Simulation summary

C4H6N6S3 [C2/c]; r2SCAN+D3(BJ); calculated minimum vertical band gap 1.938 eV
Zn2SeTe [Cm]; revTPSS; electron effective mass m* 0.11 m_0
Sc3Y2Al2N7 [R3m]; r2SCAN+D3(BJ)-ATM; electron effective mass m* 0.31 m_0
Zr2GeC MAX phase; mTASK; calculated energy gap 0.00 eV